Calculated properties

1. Y4Pt9Al24 (#38), (0 1 1) surface: DFT-r2SCAN surface energy γ 1.6 J/m^2
2. ScMo3 (Fm-3m): DFT-r2SCAN average volume per atom 16 Å³/atom